Calculated properties

ωB97M-V//r²SCAN+rVV10 gives N$_2$H$_4$ on the bare Y$_2$O$_3$(111) surface, bixbyite structure (not dissociated, surface concentration 0.52E14 cm-2) an E$_{slab}$+ads − E$_{slab}$ − E$_{ads}$,free of -1.54 eV.

RPBE-D3//r²SCAN+rVV10 predicts that CF$_4$ on clean In$_{0.5}$Ga$_{0.5}$As(110) (not dissociated, surface concentration 0.69E14 cm-2) (remark: the same calculation in r2SCAN+rVV10 missed its lab check; the alloy is an ordered stand-in) has an E$_{slab}$+ads − E$_{slab}$ − E$_{ads}$,free of -0.10 eV.

RPBE//rev-vdW-DF2 predicts that H$_2$O adsorbed on Si-terminated NbSi$_2$(10-12) precovered with 13.7 O per nm² (in-plane cell area 1.53 nm²) (remark: the same calculation in rev-vdW-DF2 missed its lab check on clean surfaces; the surface itself rearranges; the layer rearranges into a lower form than its reference; the layer has a lower arrangement that the search missed; may include a further rebuilding of the surface) has a chemisorption or physisorption energy (negative if bound) of -0.53 eV and a ΔE$_{ads}$ relative to the clean surface (positive = weaker adsorption) of -0.43 eV.

r²SCAN+rVV10//rev-vdW-DF2 gives SiBr$_3$N(CH$_3$)$_2$ bound to the Si-terminated (210) face of HfSi (unit cell with b < c < a) (remark: the same calculation in rev-vdW-DF2 missed its lab check) a chemisorption or physisorption energy (negative if bound) of -1.15 eV and a formation energy against CH$_4$(g), NH$_3$(g), SiH$_4$(g), HBr(g) and H$_2$(g) of -2.00 eV.

RPBE//rev-vdW-DF2 gives SiH$_3$N(CH$_3$)$_2$ on Si-terminated CoSi$_2$(111) with a preadsorbed CO density of 3.6 × 10¹⁴ cm⁻² (in-plane cell area 1.12 nm²) (remark: the same calculation in rev-vdW-DF2 missed its lab check on clean surfaces) a chemisorption or physisorption energy (negative if bound) of 0.30 eV and a ΔE$_{ads}$ relative to the clean surface (positive = weaker adsorption) of 0.23 eV.

r²SCAN+rVV10//rev-vdW-DF2 gives Rh(CH$_2$CHCH$_2$)(CO)$_2$ adsorbed on CO-precovered Rh(111) with 7.9 CO per nm² (in-plane cell area 1.01 nm²) (remark: the same calculation in rev-vdW-DF2 missed its lab check on clean surfaces; the slab's lower magnetic state isn't used) a chemisorption or physisorption energy (negative if bound) of -2.83 eV and a ΔE$_{ads}$ relative to the clean surface (positive = weaker adsorption) of 0.96 eV.

rev-vdW-DF2 predicts that I adsorbed on the Si-terminated (112) surface of tetragonal WSi$_2$ with 14.5 preadsorbed O atoms per nm² (in-plane cell area 1.24 nm²) (remark: this method missed its lab check on clean surfaces; the surface itself rearranges; the layer rearranges into a lower form than its reference; may include a further rebuilding of the surface) has a chemisorption or physisorption energy (negative if bound) of -1.80 eV and a ΔE$_{ads}$ relative to the clean surface (positive = weaker adsorption) of 0.95 eV.

optB88-vdW//rev-vdW-DF2 predicts that MoBr$_4$ adsorbed on Si-terminated Mo$_3$Si(110) precovered with 5.9 I per nm² (in-plane cell area 1.35 nm²) (remark: the same calculation in rev-vdW-DF2 missed its lab check on clean surfaces; an adsorbed state may be short-lived) has a chemisorption or physisorption energy (negative if bound) of -0.56 eV.

r²SCAN+rVV10 predicts that Si$_2$Cl$_6$ on Si$_{0.5}$Ge$_{0.5}$(100) whose Si–Ge dimers carry OH on Si and H on Ge, alternating sides along the row (not dissociated, surface concentration 0.82E14 cm-2) (remark: not checked against measurements; one random arrangement of the alloy) has an E$_{slab}$+ads − E$_{slab}$ − E$_{ads}$,free of -0.62 eV.

HSE06-D3//r²SCAN+rVV10 predicts that RuCp2 adsorbed on chlorinated α-Al2O3(0001), with 5.1 terminal Cl and 5.1 bridging OH per nm² (not dissociated, surface concentration 0.73E14 cm-2) (remark: not checked against measurements) has an E$_{slab}$+ads − E$_{slab}$ − E$_{ads}$,free of -0.40 eV.

RPBE//rev-vdW-DF2 predicts that F adatom on Al-terminated Al$_3$Ta(110) at an F precoverage of 8.6 nm⁻² (in-plane cell area 1.4 nm²) (remark: the same calculation in rev-vdW-DF2 missed its lab check on clean surfaces; the surface itself rearranges) has a chemisorption or physisorption energy (negative if bound) of -5.12 eV and a ΔE$_{ads}$ relative to the clean surface (positive = weaker adsorption) of 0.00 eV.

r²SCAN+rVV10//rev-vdW-DF2 gives SiHCl3 adsorbed on Si-terminated tetragonal MoSi2(112) precovered with 8.1 Cl per nm² (1.24 nm² cell) (remark: the same calculation in rev-vdW-DF2 missed its lab check on clean surfaces; the surface itself rearranges; the layer has a lower arrangement that the search missed; may include a further rebuilding of the surface) a chemisorption or physisorption energy (negative if bound) of -0.42 eV and a ΔE$_{ads}$ relative to the clean surface (positive = weaker adsorption) of -0.01 eV.

r²SCAN+rVV10 predicts that acetic acid (HAc) on a bare (100)-oriented TaC substrate (not dissociated, surface concentration 0.78E14 cm-2) (remark: this method missed its lab check) has an E$_{slab}$+ads − E$_{slab}$ − E$_{ads}$,free of -1.36 eV.

RPBE//rev-vdW-DF2 gives N(CH3)3 adsorbed on Al-terminated D023-ZrAl3(110) (remark: the same calculation in rev-vdW-DF2 missed its lab check) a chemisorption or physisorption energy (negative if bound) of -0.39 eV and a ΔE$_f$ (vs. CH$_4$(g), NH$_3$(g), H$_2$(g)) of 2.78 eV.

HSE06-D3//r²SCAN+rVV10 gives CoCp(CO)2 adsorbed on bare rutile TiO2(110) (not dissociated, surface concentration 0.87E14 cm-2) (remark: not checked against measurements; depends on the slab's thickness) an E$_{slab}$+ads − E$_{slab}$ − E$_{ads}$,free of -1.18 eV.

rev-vdW-DF2//r²SCAN+rVV10 predicts that MoO$_2$Cl$_2$ on clean GaSb(110) (not dissociated, surface concentration 0.63E14 cm-2) (remark: the same calculation in r2SCAN+rVV10 missed its lab check) has an E$_{slab}$+ads − E$_{slab}$ − E$_{ads}$,free of -1.13 eV.

ωB97M-V//r²SCAN+rVV10 predicts that CF$_2$ adsorbed on hydroxylated α-quartz SiO$_2$(10-10) (7.6 vicinal SiOH nm⁻²) (not dissociated, surface concentration 0.76E14 cm-2) (remark: the same calculation in r2SCAN+rVV10 missed its lab check; at best metastable, as a reacted form is lower in r2SCAN+rVV10) has an E$_{slab}$+ads − E$_{slab}$ − E$_{ads}$,free of -0.33 eV.

r²SCAN+rVV10 predicts that CH$_4$ on clean 4H-SiC(11-20) (not dissociated, surface concentration 0.93E14 cm-2) (remark: this method missed its lab check) has an E$_{slab}$+ads − E$_{slab}$ − E$_{ads}$,free of -0.22 eV.

RPBE//rev-vdW-DF2 gives Si$_2$Cl$_6$ on the Ni/Si-terminated (111) surface of NiSi at an initial CH$_2$CHCH$_2$ coverage of 1.7 nm⁻² (in-plane cell area 1.16 nm²) (remark: the same calculation in rev-vdW-DF2 missed its lab check on clean surfaces) a chemisorption or physisorption energy (negative if bound) of 0.47 eV and a ΔE$_{ads}$ relative to the clean surface (positive = weaker adsorption) of 0.08 eV.

ωB97M-V//r²SCAN+rVV10 gives iPrOH adsorbed on fluorinated bixbyite In2O3(111), with 3.4 bridging F per nm² (coverage 0.56 per nm², intact) (remark: not checked against measurements) an E$_{slab}$+ads − E$_{slab}$ − E$_{ads}$,free of -1.46 eV.

r²SCAN+rVV10//rev-vdW-DF2 predicts that CH3CHO adsorbed on Al/Ru-terminated RuAl(110) (remark: the same calculation in rev-vdW-DF2 missed its lab check; the slab's lower magnetic state isn't used) has a chemisorption or physisorption energy (negative if bound) of -1.81 eV and a ΔE$_f$ (vs. CH$_4$(g), H$_2$O(g), H$_2$(g)) of 1.06 eV.

rev-vdW-DF2 gives HI adsorbed on Si-terminated MnP-type RhSi(011) (axes b < a < c) precovered with 8.8 I per nm² (1.58 nm² cell) (remark: this method missed its lab check on clean surfaces) a chemisorption or physisorption energy (negative if bound) of -0.32 eV.

RPBE//rev-vdW-DF2 gives iodine atom adsorbed on Co/Si-terminated CoSi (100) at a CH$_2$CHCH$_2$ precoverage of 3.4 per nm² (in-plane cell area 1.17 nm²) (remark: the same calculation in rev-vdW-DF2 missed its lab check on clean surfaces) a chemisorption or physisorption energy (negative if bound) of -1.84 eV and a ΔE$_{ads}$ relative to the clean surface (positive = weaker adsorption) of 0.35 eV.

optB88-vdW//rev-vdW-DF2 predicts that Al(CH$_3$)$_3$ adsorbed on (110)-oriented molybdenum after prior adsorption of 2.3 C₅H₅ groups per nm² (in-plane cell area 1.75 nm²) (remark: the same calculation in rev-vdW-DF2 missed its lab check on clean surfaces; an adsorbed state may be short-lived; it may split as it lands) has a chemisorption or physisorption energy (negative if bound) of -1.62 eV.

RPBE-D3//r²SCAN+rVV10 predicts that clean beta-phase Si$_3$N$_4$(0001) substrate after Si$_2$H$_6$ adsorption (not dissociated, surface concentration 0.67E14 cm-2) (remark: not checked against measurements; the surface is metastable, as it has a lower form; at best metastable, as a reacted form is lower in r2SCAN+rVV10) has an E$_{slab}$+ads − E$_{slab}$ − E$_{ads}$,free of -1.01 eV.

rev-vdW-DF2//r²SCAN+rVV10 predicts that MgCp2 adsorbed on a free monolayer of WS2 (not dissociated, surface concentration 0.72E14 cm-2) (remark: not checked against measurements) has an E$_{slab}$+ads − E$_{slab}$ − E$_{ads}$,free of -0.49 eV.

r²SCAN+rVV10 gives NH2 adsorbed on GaN(10-10), with one F on each top Ga and one H on each top N (coverage 1.01 per nm², intact) (remark: not checked against measurements) an E$_{slab}$+ads − E$_{slab}$ − E$_{ads}$,free of -0.62 eV.

ωB97M-V//r²SCAN+rVV10 gives SiH(NMe2)3 adsorbed on a free monolayer of WSe2 (coverage 0.66 per nm², intact) (remark: not checked against measurements) an E$_{slab}$+ads − E$_{slab}$ − E$_{ads}$,free of -0.74 eV.

RPBE//rev-vdW-DF2 gives EtCpH adsorbed on Al-terminated Ni2Al3(10-11) (EtCpH: 1-ethylcyclopentadiene) (remark: the same calculation in rev-vdW-DF2 missed its lab check) a chemisorption or physisorption energy (negative if bound) of -0.74 eV and a formation energy relative to CH$_4$(g) and H$_2$(g) of 7.21 eV.

r²SCAN+rVV10//rev-vdW-DF2 predicts that CO on the mixed hafnium/nitrogen-terminated HfN (100) surface (remark: the same calculation in rev-vdW-DF2 missed its lab check) has a chemisorption or physisorption energy (negative if bound) of -1.28 eV and a ΔE$_f$ (vs. CH$_4$(g), H$_2$O(g), H$_2$(g)) of 1.79 eV.

RPBE//rev-vdW-DF2 predicts that SiF4 adsorbed on Si-terminated Mo5Si3(110) (remark: the same calculation in rev-vdW-DF2 missed its lab check) has a chemisorption or physisorption energy (negative if bound) of 0.09 eV and a ΔE$_f$ (vs. HF(g), SiH$_4$(g), H$_2$(g)) of -4.54 eV.

rev-vdW-DF2 predicts that AlH(CH3)2 adsorbed on Al-terminated γ-TiAl(110) precovered with 4.4 N(CH3)2 per nm² (1.37 nm² cell) (remark: this method missed its lab check on clean surfaces; the layer rearranges into a higher form than its reference, and a lower one may exist; an adsorbed state may be short-lived) has a chemisorption or physisorption energy (negative if bound) of -0.77 eV and a ΔE$_{ads}$ relative to the clean surface (positive = weaker adsorption) of 0.82 eV.